compound & system & method & remark & thermochemical threshold at 0 K [eV] \\
\hline
gas-phase dissociative ionization e⁻ + Rh(iPr-amd)(CO) → Rh(CO)⁺ + iPr-amd + 2 e⁻ & iPr-amd: N,N'-diisopropylacetamidinato & B2GP-PLYP-D3(BJ)//ωB97X-D3(BJ) & not checked against measurements & 11.49 \\
gas-phase dissociative ionization e⁻ + InEt2Cl → InEt2⁺ + Cl + 2 e⁻ & - & CCSD(T)//ωB97X-D3(BJ) & not checked against measurements & 10.05 \\
dissociative electron attachment to gas-phase ScCl$_2$(NCO) producing ScCl$_2$⁻ and NCO & - & B2GP-PLYP-D3(BJ)//ωB97X-D3(BJ) & not checked against measurements & 3.89 \\
electron-induced heterolytic cleavage of gas-phase Sn(CF$_3$) into the Sn cation and the CF$_3$ anion & - & CCSD(T)//ωB97X-D3(BJ) & not checked against measurements & 7.67 \\
the gas-phase dissociative ionization e⁻ + CHBr → CBr⁺ + H + 2 e⁻ & - & r²SCAN-D4//ωB97X-D3(BJ) & a ground state's spin is unsure & 12.35 \\
gas-phase negative ion formation via e⁻ + MoCl$_4$I → MoCl$_3$I⁻ + Cl & - & PBE0-D3(BJ)//ωB97X-D3(BJ) & not checked against measurements & -0.86 \\
gas-phase dissociative ionization e⁻ + SnH2Et2 → SnH2Et + C2H5⁺ + 2 e⁻ & - & CCSD(T)//ωB97X-D3(BJ) & not checked against measurements & 10.88 \\
formation of the SnF(OH)⁺/F⁻ ion pair in electron collisions with free SnF$_2$(OH) molecules & - & CCSD(T)//ωB97X-D3(BJ) & not checked against measurements & 9.65 \\
gas-phase dissociative electron attachment e⁻ + Si(OH)(OEt)2 → Si(OEt)2 + OH⁻ & - & ωB97M-V//ωB97X-D3(BJ) & not checked against measurements & 1.49 \\
gas-phase dissociative electron attachment e⁻ + SiMe(NHMe) → SiMe + NHMe⁻ & - & ωB97M-V//ωB97X-D3(BJ) & not checked against measurements & 3.96 \\
reaction TaCl(OH)(g) + e⁻ → Ta(OH)⁺(g) + Cl(g) + 2e⁻ & - & CCSD(T)//ωB97X-D3(BJ) & not checked against measurements; a ground state's spin is unsure & 12.01 \\
gas-phase ion-pair formation e⁻ + CuCp(PMe3) → CuCp⁻ + PMe3⁺ + e⁻ & - & ωB97M-V//ωB97X-D3(BJ) & not checked against measurements; a structure keeps a stray imaginary mode & 9.20 \\